Simulation summary

[r²SCAN+rVV10] Mg5Te4S (space group I-4m2): net magnetization = 0.00 Bohr magnetons per atom
[r²SCAN+rVV10] BaSO4 (space group Pnma), (210) surface: ionisation energy = 7.20 eV
[r²SCAN] Mg2V2O7 (space group P-1): crystal density = 3.28 g/cm^3, energy above the convex hull of competing phases = 9 meV/atom, cohesive energy E_c = 5.74 eV atom⁻¹ [experiment: density 3.26 g/cm³ (triclinic, calculated from X-ray cell)]
[r²SCAN+rVV10] TlBi25O39 (space group P1): E_f = -1.32 eV atom⁻¹